Simulation summary

r2SCAN meta-GGA predicts that Rb2KHgF6 (P-1) has an electron mass (at 18° from c) of 5.2 m_e and an electron mass (at 19° from a) of 6.5 m_e. r2SCAN meta-GGA predicts that monoclinic DyHoTm₂N₄ (P2/m) has an electron mass (at 2° from [10−1]) of 0.20 m_e and an electron mass (across that direction) of 0.19 m_e. r2SCAN+rVV10 predicts that monoclinic C₁₀H₁₀Li₂O₈S₂ (P2₁/c) has an electron mass (along b) of 2.4 m_e and an electron mass (along c) of 7.1 m_e. r2SCAN meta-GGA predicts that Cm2O2(CO3) (Cmcm) has an electron mass (along b) of 1.3 m_e, an electron mass (along a) of 1.4 m_e and an electron mass (along c) of 2.0 m_e. r2SCAN meta-GGA gives monoclinic CsLiSO₃·2H₂O (Cm) an electron mass (at 3° from c) of 0.59 m_e, an electron mass (along b) of 1.6 m_e and an electron mass (at 3° from the normal to the bc plane) of 5.2 m_e. r2SCAN meta-GGA predicts that monoclinic SrV₂O₆ (C2/m) has an electron mass (along b) of 5.8 m_e and an electron mass (at 22° from the normal to the ab plane) of 18 m_e. r2SCAN meta-GGA gives monoclinic Ca₂Bi₂O₂Se₃ (C2/m) an electron mass (at 8° from the normal to the bc plane) of 0.20 m_e, an electron mass (along b) of 0.43 m_e and an electron mass (at 8° from c) of 2.1 m_e. r2SCAN+rVV10 predicts that orthorhombic K₃ScP₂ (Ibam) has an electron mass (along a) of 0.56 m_e, an electron mass (along b) of 0.71 m_e and an electron mass (along c) of 0.74 m_e. r2SCAN+rVV10 predicts that tetragonal BAsSe₄ (I4̄) has an electron mass (in the ab plane) of 0.74 m_e and an electron mass (along c) of 0.48 m_e. r2SCAN meta-GGA predicts that monoclinic CaSnO₃ (C2/c) has an electron mass (along b) of 0.34 m_e, an electron mass (at 2° from [10−1]) of 0.38 m_e and an electron mass (at 2° from [101]) of 0.46 m_e. r2SCAN+rVV10 predicts that orthorhombic Sr₃BiP (Pnma) has an electron mass (along a) of 0.14 m_e, an electron mass (along c) of 0.17 m_e and an electron mass (along b) of 0.19 m_e. r2SCAN meta-GGA gives K3TlLa2O6 (C2/m) an electron mass (at 10° from a) of 0.66 m_e, an electron mass (along b) of 0.72 m_e and an electron mass (at 10° from the normal to the ab plane) of 0.82 m_e. r2SCAN meta-GGA predicts that trigonal CsCuSnF₆ (P312) has an electron mass (in the ab plane) of 0.66 m_e and an electron mass (along c) of 0.83 m_e. r2SCAN meta-GGA gives K3Zr(SO4)F5·H2O (P21/c) an electron mass (at 13° from the normal to the bc plane) of 27 m_e. r2SCAN+rVV10 gives orthorhombic Ba₂LaGaTe₅ (Cmc2₁) an electron mass (along a) of 0.13 m_e, an electron mass (along c) of 0.24 m_e and an electron mass (along b) of 0.97 m_e. r2SCAN meta-GGA predicts that hexagonal TmZn₃P₃ (P6₃/mmc) has an electron mass (in the ab plane) of 0.32 m_e and an electron mass (along c) of 7.1 m_e.